With DFT-LDA, we obtain for Zn5FeZr (P4/mmm, tetragonal) a total magnetic moment per atom of 0.29 μB/atom.
With HSE06 hybrid DFT, we obtain for Mg3BN3 (P4/mmm) (+2% biaxial strain in the (001) plane) a computed E_g^dir of 1.366 eV, a median optical transition energy of 8.923 eV, an energy difference ΔE with respect to the unstrained lattice of 7.093 meV atom⁻¹ and an avg. in-plane stress (+ = tension) of 5.333 GPa.